Simulation summary

tetragonal Mg2TeS (space group I-42d) by r²SCAN+rVV10 and r²SCAN (remark: signs depend on the cell's orientation) => piezoelectric coefficient d14 -9.8 pC/N, piezoelectric coefficient d36 -9.2 pC/N
monoclinic Al3ScN4 (space group Cm), conduction electrons by HSE06 + SOC => peak relaxation-time-normalized power factor at 300 K with S at least 100 μV K⁻¹ in absolute value 2.3 ×10¹⁰ W/(m K² s)
monoclinic Ga3InN4 (space group Cm) by r2SCAN => 1D u_rms(In) at 0 K 0.033 Å, 1D u_rms(Ga) at 0 K 0.036 Å, 1D u_rms(N) at 0 K 0.050 Å
HfTe5 (space group Cmcm), holes by HSE06 + SOC => maximum power factor divided by relaxation time at 300 K 12 ×10¹⁰ W/(m K² s), maximum power factor divided by relaxation time at 600 K 29 ×10¹⁰ W/(m K² s), maximum power factor divided by relaxation time at 900 K 47 ×10¹⁰ W/(m K² s)
SnTe2S6 (space group C2/m), electrons by HSE06 + SOC => Seebeck coefficient S at T = 600 K and doping concentration 1e+18 cm⁻³ -487 μV K⁻¹, Seebeck coefficient S at T = 600 K and doping concentration 1e+19 cm⁻³ -294 μV K⁻¹, Seebeck coefficient S at T = 600 K and doping concentration 1e+20 cm⁻³ -142 μV K⁻¹, Seebeck coefficient S at T = 600 K and doping concentration 1e+21 cm⁻³ -64 μV K⁻¹
orthorhombic Zr3SiC (space group Cmcm) by r2SCAN => SC gap 0.055 meV, London length λ_L 61 nm, coherence length in the superconducting state 1200 nm, phonon-enhanced Sommerfeld coefficient 8.3 mJ/(K² mol of formula units), sum of the spin-up and spin-down DOS at the Fermi energy 0.51 per eV per atom, ħΩ_p 3.8 eV
CaGeSeO6 (space group P312) by r2SCAN => frequency of the highest polar LO mode 769 cm-1
Sr4SbNTe (space group Cmcm), electrons by HSE06 + SOC => Seebeck coefficient S at T = 300 K and doping concentration 1e+18 cm⁻³ -360 μV K⁻¹, Seebeck coefficient S at T = 300 K and doping concentration 1e+19 cm⁻³ -175 μV K⁻¹, Seebeck coefficient S at T = 300 K and doping concentration 1e+20 cm⁻³ -52 μV K⁻¹